DFT results

At the r2SCAN meta-GGA level, Pt3IrGe4 (space group C2/m) shows a mean distance from the Pt site to its first shell of neighbours of 2.878 Å. At the DFT (PBEsol) level, CoNi2Ag3Pt6 (space group Pm) shows a mean distance from the Pt site to its first shell of neighbours of 2.774 Å.